orthorhombic Ba<sub>2</sub>MgP<sub>2</sub>(1 0 0) slab (Cmc2<sub>1</sub>), 4.4 Å film by HSE06 hybrid DFT → mean distance to the nearest neighbour 2.709 Å, distance between the film's outermost nuclei 6.331 Å, shortest distance between two atoms 2.483 Å
monoclinic ordered In<sub>0.5</sub>Al<sub>0.5</sub>P<sub>0.5</sub>As<sub>0.5</sub>(0 1 0) slab (Cm), 4.1 Å film by HSE06 hybrid DFT → mean distance to the nearest neighbour 2.380 Å, distance between the film's outermost nuclei 2.922 Å, shortest distance between two atoms 2.285 Å
TiWCu (P4/nmm), (100) surface, 4.7 Å film by r2SCAN meta-GGA → mean distance to the nearest neighbour 2.524 Å, distance between the film's outermost nuclei 3.087 Å, shortest distance between two atoms 2.410 Å
hexagonal Zr<sub>2</sub>NiZn<sub>3</sub>(10-10) slab (P6<sub>3</sub>/mmc), 13.2 Å film by r2SCAN meta-GGA → mean distance to the nearest neighbour 2.654 Å, distance between the film's outermost nuclei 11.87 Å, shortest distance between two atoms 2.518 Å
MgZn2-type CaCd<sub>2</sub>(10-10) slab, 10.3 Å film by r2SCAN meta-GGA → mean distance to the nearest neighbour 3.071 Å, distance between the film's outermost nuclei 9.087 Å, shortest distance between two atoms 2.918 Å
trigonal Cu<sub>2</sub>AsCl(11-20) slab (P3m1), 6.6 Å film by r2SCAN meta-GGA → mean distance to the nearest neighbour 2.305 Å, distance between the film's outermost nuclei 7.197 Å, shortest distance between two atoms 2.169 Å
YAl (Pm-3m), (110) surface, 5.0 Å film by r2SCAN meta-GGA → mean distance to the nearest neighbour 3.110 Å, distance between the film's outermost nuclei 3.122 Å, shortest distance between two atoms 3.110 Å
cubic Ir<sub>6</sub>Al<sub>2</sub>B(1 1 1) slab (Fm-3m), 4.5 Å film by r2SCAN meta-GGA → mean distance to the nearest neighbour 2.176 Å, distance between the film's outermost nuclei 2.203 Å, shortest distance between two atoms 2.043 Å
hexagonal Ta(0001) slab (P6<sub>3</sub>/mmc), 13.7 Å film by r2SCAN meta-GGA → mean distance to the nearest neighbour 2.784 Å, distance between the film's outermost nuclei 13.04 Å, shortest distance between two atoms 2.668 Å
ZrMoWO8 (Cm) by DFT (PBEsol) (remark: doubtful) → mean distance to the nearest neighbour 1.810 Å, lattice constant c 6.343 Å, mean distance from W to its 4 nearest neighbours 1.803 Å
Cu<sub>2</sub>SnS<sub>3</sub>, (010) slab, about 11 Å thick (on the ordered crystal's own axes), with Te for the outermost S by DFT (PBEsol) → mean distance to the nearest neighbour 2.293 Å, height between the outermost atoms 10.89 Å, distance from a replaced site to the nearest atom of the rest of the film 2.496 Å
tetragonal YCo<sub>2</sub>Ga<sub>2</sub>(1 0 0) slab (P4/nmm), 6.0 Å film by DFT (PBEsol) → mean distance to the nearest neighbour 2.405 Å, distance between the film's outermost nuclei 4.301 Å, shortest distance between two atoms 2.236 Å
orthorhombic Ti<sub>5</sub>C<sub>4</sub>O(0 0 1) slab (Immm), 15.2 Å film by r2SCAN meta-GGA → mean distance to the nearest neighbour 2.077 Å, distance between the film's outermost nuclei 13.65 Å, shortest distance between two atoms 1.997 Å
monoclinic Cr<sub>4</sub>Fe(1 0 0) slab (C2/m), 11.5 Å film by DFT (PBEsol) → mean distance to the nearest neighbour 2.364 Å, distance between the film's outermost nuclei 10.15 Å, shortest distance between two atoms 2.324 Å
trigonal AuNiBi<sub>2</sub>(10-10) slab (P-3m1), 15.0 Å film by r2SCAN meta-GGA → mean distance to the nearest neighbour 2.712 Å, distance between the film's outermost nuclei 13.58 Å, shortest distance between two atoms 2.688 Å
OsTe2, (010) film, about 13 Å thick, with Se for the outermost Te by DFT (PBEsol) → mean distance to the nearest neighbour 2.562 Å, height between the outermost atoms 10.92 Å, distance from a replaced site to the nearest atom of the rest of the film 2.488 Å